Calculated properties

CoNi$_{3}$Pd$_{2}$ [P3m1], with the lattice vectors of CoNi$_{3}$Cu$_{2}$ | GGA-PBEsol | magnetization M: 0.65 μB/atom
KTiCl$_{3}$ [P6$_{3}$/mmc] | TM (remark: doubtful) | magnetization M: 0.23 μB/atom
PdFeOTe [Pmmn], spins up-up-down-down | GGA-PBEsol | magnetization M: 0.00 μB/atom
Fe$_{3}$CoPt$_{4}$ [P4/mmm] | N12 | magnetization M: 1.45 μB/atom
trirutile Ta$_{2}$VO$_{6}$, (001) biaxial strain, ε = +1% | r²SCAN (remark: not the ground state) | magnetization M: 0.33 μB/atom
Co$_{6}$PtNi [C2/m], uniaxial [100] strain of +2.4% | BEEF-vdW | magnetization M: 1.39 μB/atom
FeRhAg [P4/nmm] | GGA-PBEsol (remark: not the ground state) | magnetization M: 0.91 μB/atom
CaNi$_{3}$SiGe$_{3}$O$_{12}$ [R$\bar{3}$] | LDA+U | magnetization M: 0.30 μB/atom